Simulation summary

1. C (space group Fd-3m), substitutional Be paired with substitutional N (Be_{C}–N_{C}), charge 0, spin 1/2, about Cs symmetry, nucleus: C with 4 C at 1.49 to 1.55 Å, 1.49 Å from the atom with the most spin: DFT-HSE06 A(¹³C) principal value (smallest in magnitude) -8.45 MHz, principal ¹³C hyperfine coupling constant of intermediate magnitude -13.5 MHz, ¹³C hyperfine tensor eigenvalue with the largest absolute value -14.6 MHz, core spin-polarisation contribution to the ¹³C Fermi contact term 0.04 MHz
2. 4H-SiC (space group P63mc), As on Si's site next to Be on Si's site, 4H polytype, charge 0, spin 1/2, on the hexagonal site of Si and the quasi-cubic site of Si, about C1 symmetry, nucleus: C with 4 Si at 1.89 to 1.90 Å, 2.96 Å from the atom with the most spin: DFT-HSE06 A(¹³C) principal value (smallest in magnitude) 5.14 MHz, principal ¹³C hyperfine coupling constant of intermediate magnitude 5.34 MHz, ¹³C hyperfine tensor eigenvalue with the largest absolute value 25.9 MHz, core spin-polarisation contribution to the ¹³C Fermi contact term -7.55 MHz